First-principles data

According to DFT (r2SCAN), tetragonal YZrMn$_4$Ge$_4$ (P4/mmm, no. 123) has a 4d orbital population per Y atom (occupied states) of 2.2, a DOS-weighted average of E − E$_F$ over occupied Y 4d states of -2.84 eV, a 4d orbital population per Zr atom (occupied states) of 3.1, a DOS-weighted average of E − E$_F$ over occupied Zr 4d states of -2.13 eV, a 3d orbital population per Mn atom (occupied states) of 5.7 and a DOS-weighted average of E − E$_F$ over occupied Mn 3d states of -2.96 eV. According to DFT (r2SCAN), LiBiZnF6 (P-31c) has a 2p orbital population per F atom (occupied states) of 5.7 and a centre of gravity of the occupied F 2p states with respect to the top of the valence band of -3.11 eV. According to DFT (r2SCAN), Zr4CoC2 (Cmcm) has a 4d orbital population per Zr atom (occupied states) of 2.9, a DOS-weighted average of E − E$_F$ over occupied Zr 4d states of -2.19 eV, a 3d orbital population per Co atom (occupied states) of 7.8, a DOS-weighted average of E − E$_F$ over occupied Co 3d states of -1.88 eV, a 2p orbital population per C atom (occupied states) of 3.3 and a DOS-weighted average of E − E$_F$ over occupied C 2p states of -2.77 eV. According to DFT (r2SCAN), orthorhombic MgZn$_2$CrN$_4$ (Pmn2$_1$, no. 31) has a 3d orbital population per Zn atom (occupied states) of 9.9, a centre of gravity of the occupied Zn 3d states with respect to the top of the valence band of -5.77 eV, a 3d orbital population per Cr atom (occupied states) of 4.2, a centre of gravity of the occupied Cr 3d states with respect to the top of the valence band of -3.63 eV, a 2p orbital population per N atom (occupied states) of 4.5 and a centre of gravity of the occupied N 2p states with respect to the top of the valence band of -2.84 eV.